Simulation summary

With r²SCAN, we obtain for a neutral Ga vacancy defect (Vac_Ga) (site 1 of 2) in ordered Ga₀.₇₅Al₀.₂₅N in Pmm2, #25 (simulation box of 32 atoms) a total spin moment ms of the cell of 3 μ_B and a maximum site-projected spin moment of 0.590 μ_B.
With GGA-PBEsol, we obtain for a neutral S vacancy defect (Vac_S) (site 6 of 6) in Cd₄Hg₃S₆Se in R3m, #160 (simulation box of 42 atoms) (remark: doubtful) a total spin moment ms of the cell of 0.173 μ_B and a maximum site-projected spin moment of 0.037 μ_B.
Calculations on a P-on-O substitution (P_O) (site 3 of 4) in LiHZnCO₄ in Pmn2₁, #31 (1 of 16 replaced) with N12 yield a total spin moment ms of the cell of 1.001 μ_B and a maximum site-projected spin moment of 0.359 μ_B.
With HSE, we obtain for a Ge-on-Sb substitution (Ge_Sb) in SrMn₂Sb₂ in P-3m1, #164 (1 of 12 replaced) (remark: doubtful) a total spin moment ms of the cell of 0.000 μ_B and a maximum site-projected spin moment of 4.400 μ_B.
With r²SCAN, we obtain for a neutral Ga vacancy defect (Vac_Ga) in a sheet of gallium selenide (simulation box of 36 atoms) (remark: doubtful) a total spin moment ms of the cell of 0.499 μ_B and a maximum site-projected spin moment of 0.015 μ_B.
With mBEEF, we obtain for Se substituting for P in KMoPO5Cl in P4/nmm (1 in 4) a total spin moment ms of the cell of 3 μ_B and a maximum site-projected spin moment of 0.911 μ_B.
With M06-SX, we obtain for P substituting for O in AmO2 in Fm-3m (1 in 16) a total spin moment ms of the cell of 39 μ_B and a maximum site-projected spin moment of 5.367 μ_B.
With r²SCAN, we obtain for Nb substituting for Si (site 2 of 2) in α-Si3N4 in P31c (1 in 24) a total spin moment ms of the cell of 1 μ_B.
With GGA-PBEsol, we obtain for a neutral Mg vacancy defect (Vac_Mg) (site 1 of 3) in Mg₃Cd₃Se₄Te₂ in P1, #1 (simulation box of 24 atoms) (remark: doubtful: the moment doesn't fit the electron count, so bands are partly filled on this k-mesh) a total spin moment ms of the cell of 1.165 μ_B and a maximum site-projected spin moment of 0.182 μ_B.
With r2SCAN+rVV10, we obtain for a Pt-on-Cr substitution (Pt_Cr) in rhombohedral chromium(III) chloride in R-3, #148 (1 of 8 replaced) a total spin moment ms of the cell of 22 μ_B and a maximum site-projected spin moment of 2.961 μ_B.
Calculations on neutral Ge on the vanadium site (Ge_V) in VCoGe in F-43m, #216 (simulation box of 24 atoms) with LDA yield a total spin moment ms of the cell of 0.905 μ_B and a maximum site-projected spin moment of 0.067 μ_B.
Calculations on a Mo-on-Hg substitution (Mo_Hg) in stannite-type Cu₂HgGeS₄ (1 of 4 replaced) with r2SCAN+D3(BJ) (remark: doubtful: the moment doesn't fit the electron count, so bands are partly filled on this k-mesh) yield a total spin moment ms of the cell of 1.845 μ_B and a maximum site-projected spin moment of 0.952 μ_B.
Calculations on neutral Ta on the Ru site (Ta_Ru) in Ta₂RuFe₃ in P6₃/mmc, #194 (simulation box of 36 atoms) with GGA-PBEsol (remark: doubtful) yield a total spin moment ms of the cell of 7.408 μ_B.
Calculations on a N-on-O substitution (N_O) in Cs₄RuO₄ in I4/m, #87 (1 of 16 replaced) with r²SCAN (remark: not the ground state) yield a total spin moment ms of the cell of 7 μ_B and a maximum site-projected spin moment of 1.152 μ_B.
With optPBE-vdW, we obtain for an Al-on-Sn substitution (Al_Sn) in Cd₂HfSnO₆ in R3, #146 (1 of 4 replaced) (remark: doubtful: the moment doesn't fit the electron count, so bands are partly filled on this k-mesh) a total spin moment ms of the cell of 0.852 μ_B and a maximum site-projected spin moment of 0.083 μ_B.
With r²SCAN, we obtain for a neutral Zn vacancy defect (Vac_Zn) in CoNiZnGe in F-43m, #216 (simulation box of 32 atoms) (remark: doubtful) a total spin moment ms of the cell of 10.43 μ_B.
With GGA-PBEsol, we obtain for Ru substituting for Cd in Cd2SnO4 in Pbam (1 in 8) (remark: doubtful: the moment doesn't fit the electron count, so bands are partly filled on this k-mesh) a total spin moment ms of the cell of 0.562 μ_B and a maximum site-projected spin moment of 0.387 μ_B.
With HSE, we obtain for a Gd-on-Ba substitution (Gd_Ba) (site 1 of 2) in barium titanate in C222₁, #20 (1 of 6 replaced) (remark: doubtful) a total spin moment ms of the cell of 6.5 μ_B and a maximum site-projected spin moment of 6.945 μ_B.
With BEEF-vdW, we obtain for a Hg-on-Li substitution (Hg_Li) in Li₂Cu₂TeO₆ in C2/m, #12 (1 of 8 replaced) (remark: doubtful) a total spin moment ms of the cell of 0.063 μ_B and a maximum site-projected spin moment of 0.519 μ_B.
With r²SCAN, we obtain for a Hg-on-B substitution (Hg_B) in copper(I) tetracyanoborate in P-43m, #215 (1 of 4 replaced) a total spin moment ms of the cell of 1 μ_B and a maximum site-projected spin moment of 0.212 μ_B.
With r²SCAN, we obtain for an As-on-Se substitution (As_Se) (next to 1 Ge and 1 Si) in SnGe₂SiSe₈ in P-4, #81 (1 of 16 replaced) a total spin moment ms of the cell of 1 μ_B and a maximum site-projected spin moment of 0.400 μ_B.
Calculations on an In-on-Si substitution (In_Si) (site 1 of 2) in MgBeSi₂P₄ in I-4, #82 (1 of 10 replaced) with HLE16 yield a total spin moment ms of the cell of 0.994 μ_B and a maximum site-projected spin moment of 0.086 μ_B.
Calculations on Mg substituting for Zr (8-fold site) in Zr3GeO8 in I-42m (1 in 6) with r²SCAN yield a total spin moment ms of the cell of 2 μ_B and a maximum site-projected spin moment of 0.189 μ_B.
Calculations on Ba substituting for Rb in RbNaMg2P2 in P4mm (1 in 8) with GGA-PBEsol (remark: doubtful) yield a total spin moment ms of the cell of 0.499 μ_B and a maximum site-projected spin moment of 0.042 μ_B.
With N12, we obtain for a neutral F vacancy defect (Vac_F) in lutetium fluoride in Pm-3m, #221 (simulation box of 32 atoms) (remark: doubtful) a total spin moment ms of the cell of 0.333 μ_B.
Calculations on a Cu-on-Hf substitution (Cu_Hf) in scheelite hafnium germanate (1 of 8 replaced) with mBJ yield a total spin moment ms of the cell of 3 μ_B and a maximum site-projected spin moment of 1.122 μ_B.
With r²SCAN, we obtain for a S-on-Cl substitution (S_Cl) in H₄MnO₂Cl₂ in C2/m, #12 (1 of 8 replaced) (remark: not the ground state) a total spin moment ms of the cell of 19 μ_B and a maximum site-projected spin moment of 4.548 μ_B.
With GGA-PBEsol, we obtain for a Ga-on-Si substitution (Ga_Si) in BaUSi₂O₈ in Cmcm, #63 (1 of 4 replaced) a total spin moment ms of the cell of 0.984 μ_B and a maximum site-projected spin moment of 0.153 μ_B.
With vdW-DF-C09, we obtain for a N-on-O substitution (N_O) (site 3 of 6) in Sc₂ZnVO₆ in P1, #1 (1 of 18 replaced) a total spin moment ms of the cell of 2 μ_B and a maximum site-projected spin moment of 0.888 μ_B.
With HLE17, we obtain for an Ir-on-Ti substitution (Ir_Ti) in columbite titanium dioxide (1 of 8 replaced) a total spin moment ms of the cell of 1 μ_B and a maximum site-projected spin moment of 0.604 μ_B.
With LDA, we obtain for As substituting for Ge (5-fold site) in Y2CoNi4Ge3 in P-4m2 (1 in 9) (remark: doubtful) a total spin moment ms of the cell of 5.66 μ_B.
Calculations on a neutral N interstitial in Sr3MnN3 in Cmcm (28-atom cell) with r²SCAN yield a total spin moment ms of the cell of 1 μ_B and a maximum site-projected spin moment of 1.664 μ_B.